{"compound": "Ba₂AuO₃(100) slab", "space_group": "Cmcm", "method": "r2SCAN+rVV10", "surface energy γ [J/m2]": 0.72}
{"compound": "NiPt₃Si₄", "space_group": "P2₁/m", "method": "r²SCAN", "ρ_calc [g/cm^3]": 10.97, "energy above the lowest-energy combination of other phases [meV per atom]": 5, "cohesive energy (E_coh) [eV/atom]": 5.68, "Fermi-level density of states [per eV per atom]": 0.25}
{"compound": "tungsten(VI) oxide (WO₃)", "space_group": "Amm2", "method": "r²SCAN", "electronic dielectric permittivity ε_el (r2SCAN meta-GGA)": 5.19, "expt.": "WO3 (P21/c): electronic permittivity 5 (300 K)"}
{"compound": "LiCaY₃GeS₄", "space_group": "Cm", "method": "HSEsol", "cell volume per atom [Å3/atom]": 21.8}